Computed values

baddeleyite-type hafnium(IV) oxide, Y–Zr defect pair (Y_Hf–Zr_Hf), charge 0, spin 1/2, about C1 symmetry by PBEsol on HSE06 geometries => summed spin population Σρ(Hf) -0.04 electrons, summed spin population Σρ(O) 1.05 electrons, summed spin population Σρ(Y) 0.00 electrons, summed spin population Σρ(Zr) 0.00 electrons
ordered Hf₀.₅Zr₀.₅O₂ (space group Pc, No. 7), substitutional S impurity at the O site (S_O), polar orthorhombic phase, Hf and Zr in alternate (001) planes, charge +3, spin 1/2, on the O site with 2 Hf and 1 Zr at a mean 2.11 Å, about C1 symmetry by DD-PBE0 on HSE06 geometries (remark: this charge is never the stable one) => summed spin population Σρ(Hf) 0.09 electrons, summed spin population Σρ(O) 0.46 electrons, summed spin population Σρ(S) 0.44 electrons, summed spin population Σρ(Zr) 0.02 electrons